DFT results

We ran PBE0-D3(BJ)//ωB97X-D3(BJ) on the electron-attachment-induced cleavage of vapor-phase TiClI into neutral TiI and the atomic chlorine anion (remark: not checked against measurements) and found that its thermochemical threshold energy at 0 K is 1.41 eV.
We ran r2SCAN-D4//ωB97X-D3(BJ) on the gas-phase dissociative ionization e⁻ + Al(tBu) → Al⁺ + tBu + 2 e⁻ (remark: not checked against measurements) and found that its thermochemical threshold energy at 0 K is 8.30 eV.
We ran r2SCAN-D4//ωB97X-D3(BJ) on the gas-phase dissociative ionization e⁻ + SiMe2(iPr) → SiMe2 + iPr⁺ + 2 e⁻ (remark: not checked against measurements) and found that its thermochemical threshold energy at 0 K is 9.83 eV.
When H⁺ fragment ion production via e⁻ + GeH₃(OH) → GeH₂(OH) + H⁺ + 2e⁻ in the gas phase is calculated with PBE0-D3(BJ)//ωB97X-D3(BJ) (remark: not checked against measurements), the thermochemical threshold energy at 0 K is 17.01 eV.
When the electron-impact fragmentation of MoOF₃ gas into the cation MoF₃⁺ and the atomic anion O⁻ is calculated with PBE0-D3(BJ)//ωB97X-D3(BJ) (remark: not checked against measurements), the thermochemical threshold energy at 0 K is 13.95 eV.
When the reaction SiF₃(NCO)(g) + e⁻ → SiF₃⁺(g) + NCO⁻(g) + e⁻ is calculated with PBE0-D3(BJ)//ωB97X-D3(BJ) (remark: not checked against measurements), the thermochemical threshold energy at 0 K is 11.18 eV.
We ran r2SCAN-D4//ωB97X-D3(BJ) on the gas-phase electron-impact dissociative ionization Sr(OH)₂ + e⁻ → OH⁺ + Sr(OH) + 2e⁻ (remark: not checked against measurements) and found that its thermochemical threshold energy at 0 K is 17.35 eV.
When the gas-phase dissociative ionization e⁻ + InMe(OiPr) → InMe + OiPr⁺ (rearranged) + 2 e⁻ is calculated with PBE0-D3(BJ)//ωB97X-D3(BJ) (remark: not checked against measurements), the thermochemical threshold energy at 0 K is 7.52 eV.
When the gas-phase ion-pair formation e⁻ + AlBr3(NHMe2) → AlBr3⁻ + HNMe2⁺ + e⁻ is calculated with B2GP-PLYP-D3(BJ)//ωB97X-D3(BJ) (remark: not checked against measurements), the thermochemical threshold energy at 0 K is 8.54 eV.
We ran PBE0-D3(BJ)//ωB97X-D3(BJ) on the gas-phase dissociative electron attachment e⁻ + MoCl5(SH) → MoCl5 + SH⁻ (remark: not checked against measurements) and found that its thermochemical threshold energy at 0 K is -1.44 eV.
When the electron-attachment-induced cleavage of vapor-phase CF₂ClI into neutral CFClI and the atomic fluorine anion is calculated with r2SCAN-D4//ωB97X-D3(BJ) (remark: not checked against measurements), the thermochemical threshold energy at 0 K is 1.38 eV.
When the reaction Au(PH₃)(g) + e⁻ → Au⁻(g) + PH₃(g) is calculated with PBE0-D3(BJ)//ωB97X-D3(BJ) (remark: not checked against measurements), the thermochemical threshold energy at 0 K is -1.13 eV.
We ran ωB97M-V//ωB97X-D3(BJ) on the gas-phase dissociative electron attachment e⁻ + HfI(NMe2) → Hf(NMe2) + I⁻ (remark: not checked against measurements) and found that its thermochemical threshold energy at 0 K is 0.65 eV.
We ran ωB97M-V//ωB97X-D3(BJ) on the electron-impact fragmentation of SiH₂Cl₂ gas into the cation SiHCl₂⁺ and the atomic anion H⁻ (remark: not checked against measurements) and found that its thermochemical threshold energy at 0 K is 10.83 eV.
We ran ωB97M-V//ωB97X-D3(BJ) on NbFCl₂⁺ formation from gas-phase NbF₂Cl₂ (e⁻ + NbF₂Cl₂ → NbFCl₂⁺ + F + 2e⁻) (remark: not checked against measurements) and found that its thermochemical threshold energy at 0 K is 13.81 eV.
We ran r2SCAN-D4//ωB97X-D3(BJ) on the gas-phase dissociative electron attachment e⁻ + AlCl → Al + Cl⁻ (remark: not checked against measurements) and found that its thermochemical threshold energy at 0 K is 1.57 eV.
We ran CCSD(T)//ωB97X-D3(BJ) on the gas-phase dissociative electron attachment e⁻ + TeI → Te⁻ + I (remark: not checked against measurements) and found that its thermochemical threshold energy at 0 K is -0.17 eV.
When the gas-phase electron-impact dissociative ionization e + Si(SiCl₃)Cl → SiCl⁺ + SiCl₃ + 2e is calculated with r2SCAN-D4//ωB97X-D3(BJ) (remark: not checked against measurements), the thermochemical threshold energy at 0 K is 9.82 eV.
We ran ωB97M-V//ωB97X-D3(BJ) on the gas-phase electron-impact dissociative ionization e + AuCl(CO) → AuCl⁺ + CO + 2e (remark: not checked against measurements) and found that its thermochemical threshold energy at 0 K is 12.43 eV.
We ran B2GP-PLYP-D3(BJ)//ωB97X-D3(BJ) on the gas-phase electron-impact dissociative ionization Fe(C₆H₆) + e⁻ → C₆H₆⁺ + Fe + 2e⁻ (remark: not checked against measurements) and found that its thermochemical threshold energy at 0 K is 9.32 eV.
When the gas-phase electron-impact dissociative ionization RhCl(PF₃) + e⁻ → PF₃⁺ + RhCl + 2e⁻ is calculated with r2SCAN-D4//ωB97X-D3(BJ) (remark: not checked against measurements; a ground state's spin is unsure), the thermochemical threshold energy at 0 K is 13.17 eV.
When the gas-phase dissociative electron attachment e⁻ + WO2(OiPr)2 → WO2(OiPr)⁻ + OiPr is calculated with ωB97M-V//ωB97X-D3(BJ) (remark: not checked against measurements), the thermochemical threshold energy at 0 K is 2.63 eV.
When MgBr⁺ formation from gas-phase MgBr₂ (e⁻ + MgBr₂ → MgBr⁺ + Br + 2e⁻) is calculated with B2GP-PLYP-D3(BJ)//ωB97X-D3(BJ) (remark: not checked against measurements), the thermochemical threshold energy at 0 K is 11.68 eV.
We ran B2GP-PLYP-D3(BJ)//ωB97X-D3(BJ) on the gas-phase dissociative electron attachment e⁻ + CuCp2 → CuCp + Cp⁻ (remark: not checked against measurements) and found that its thermochemical threshold energy at 0 K is -0.38 eV.
We ran CCSD(T)//ωB97X-D3(BJ) on the gas-phase dissociative electron attachment e⁻ + BMe(NMe2) → BMe + NMe2⁻ (remark: not checked against measurements) and found that its thermochemical threshold energy at 0 K is 3.54 eV.
We ran CCSD(T)//ωB97X-D3(BJ) on the gas-phase dissociative electron attachment e⁻ + SiF(OEt) → SiF⁻ + OEt (remark: not checked against measurements; a structure keeps a stray imaginary mode) and found that its thermochemical threshold energy at 0 K is 4.19 eV.
We ran ωB97M-V//ωB97X-D3(BJ) on the gas-phase dissociative ionization e⁻ + BCl2(OiPr) → BCl2 + OiPr⁺ (rearranged) + 2 e⁻ (remark: not checked against measurements) and found that its thermochemical threshold energy at 0 K is 11.52 eV.
We ran B2GP-PLYP-D3(BJ)//ωB97X-D3(BJ) on the gas-phase dissociative electron attachment e⁻ + IrCp(thf) → Ir(thf)⁻ (as loosely held pieces) + Cp (thf: tetrahydrofuran) (remark: not checked against measurements; a ground state's spin is unsure) and found that its thermochemical threshold energy at 0 K is 2.45 eV.
When the gas-phase ion-pair formation e⁻ + CH2BrI → CH2Br⁺ + I⁻ + e⁻ is calculated with ωB97M-V//ωB97X-D3(BJ) (remark: not checked against measurements), the thermochemical threshold energy at 0 K is 7.71 eV.
When the electron-impact fragmentation of GeF₃(NH₂) gas into the cation GeF₂(NH₂)⁺ and the atomic anion F⁻ is calculated with B2GP-PLYP-D3(BJ)//ωB97X-D3(BJ) (remark: not checked against measurements), the thermochemical threshold energy at 0 K is 10.46 eV.
We ran B2GP-PLYP-D3(BJ)//ωB97X-D3(BJ) on the gas-phase dissociative electron attachment e⁻ + tBuCHO → tBu⁻ + HCO (parent molecule: 2,2-dimethylpropanal) (remark: not checked against measurements) and found that its thermochemical threshold energy at 0 K is 3.45 eV.
We ran r2SCAN-D4//ωB97X-D3(BJ) on dissociative electron capture by gaseous HfH₂Cl to give HfHCl⁻ and atomic hydrogen (remark: not checked against measurements) and found that its thermochemical threshold energy at 0 K is 2.31 eV.